Calculated properties

We ran PBE on orthorhombic PtSi (space group Pnma) and found that its N(E) within ~0.2 eV of EF is 0.225 states/eV per atom. When tetragonal Sr2ZrRuO6 (space group I4/m) ((001) in-plane biaxial strain of +3.6%) is calculated with PBEsol, the magnetization M is 0.20 μB/atom. We ran PBEsol on orthorhombic Fe2CoPd (space group Pmmm) and found that its N(E) within ~0.2 eV of EF is 1.017 states/eV per atom, its mean Fermi velocity ⟨vF⟩ is 2.884 10⁵ m/s, its spin polarization around the Fermi energy is -69.56 % and its highest spin moment of any atom is 2.738 Bohr magnetons. We ran LAK on monoclinic SnSiO4 (space group P2) (ε_[010] = -4.5%, uniaxial) and found that its theoretical minimum direct energy gap is 2.903 eV. We ran PBEsol on AuAlHf2O6 (space group Pmm2) (at 5 GPa) and found that its mean atomic volume is 12.7 Å^3/atom. We ran LDA on hexagonal CuCoS2 (space group P-6m2) and found that its magnetization M is 0.38 μB/atom. We ran PET-OMat-S+D3(BJ) (machine-learned potential) on monoclinic SbTaCl8 (space group P2) and found that its mean atomic volume is 29.0 Å^3/atom. We ran PBEsol on rhombohedral CaLu2CrO6 (space group R-3) (constrained to the CaLa2CrO6 lattice) and found that its average nearest-neighbor distance is 2.040 Å and its mean bond length between the Lu site and its 6 nearest neighbours is 2.263 Å. We ran PBE on orthorhombic Cu3CSe (space group Amm2) and found that its N(E) within ~0.2 eV of EF is 0.496 states/eV per atom. When a freestanding sheet of MgCdCl4 is calculated with PBE+D3, the lowest Γ-point phonon frequency excluding acoustic modes (imaginary reported as negative) is 71.89 1/cm. We ran PBEsol on rock-salt CaSe (space group Fm-3m) and found that its mean atomic volume is 25.4 Å^3/atom. When tetragonal Ba2HgSnH8 (space group P4mm) is calculated with r2SCAN+rVV10, the theoretical band-gap energy is 0.00 eV. When NiAs-type CrSb (FM) is calculated with LDA, the N(E) within ~0.4 eV of EF is 0.664 states/eV per atom, the spin polarization around the Fermi energy is 29.88 % and the highest spin moment of any atom is 2.548 Bohr magnetons. In experiments on CrSb (hexagonal, P63/mmc), the ordered moment is 2.7 μB (for Cr, neutron diffraction). When tetragonal Gd2O2Te (space group I4/mmm) (constrained to the La2O2Te lattice) is calculated with PBE0, the highest spin moment of any atom is 6.855 Bohr magnetons. When Ta3NbC4 (space group Cmmm) is calculated with PBEsol, the N(E) within ~0.2 eV of EF is 0.329 states/eV per atom. We ran r2SCAN on orthorhombic WGeO4 (space group Pnna) (+1% biaxial (010) strain at constant perpendicular cell length) and found that its theoretical band-gap energy is 1.58 eV.